CrSBr, sheet, +2.4% uniaxial strain in its plane, at right angles to a shortest lattice vector | PBEsol+U | maximum local spin moment 3.052 μ_B
Cd₄Hg₂SSe₅ (P3m1), -0.5% uniaxial strain along [0001] | Stillinger-Weber (force field) | cell volume per atom 27.2 Å3/atom
NaAgCl₂ (P4/mmm) | GW (G0W0@PBE) | theoretical bandgap 2.92 eV
CuAu-ordered GaAlN₂ (P4̄m2), -1.5% uniaxial strain along [001] | GGA-PBE | theoretical bandgap 2.71 eV